First-principles data

Calculations on SnHg2Sc (P4/mmm) with r2SCAN+rVV10, at 300 K with vibrations yield a vibrationally corrected r²SCAN volume at 300 K of 22.13 Å^3/atom.
Calculations on SnIn2CdSb4 (I-42m) with r2SCAN+rVV10, at 300 K with vibrations yield a vibrationally corrected r²SCAN volume at 300 K of 34.73 Å^3/atom.
Calculations on Hg5Pd3Te (P-4m2) with r2SCAN+rVV10, at 300 K with vibrations yield a vibrationally corrected r²SCAN volume at 300 K of 22.40 Å^3/atom.
With r2SCAN, at 300 K with vibrations, we obtain for rock-salt ThC a vibrationally corrected r²SCAN volume at 300 K of 19.48 Å^3/atom.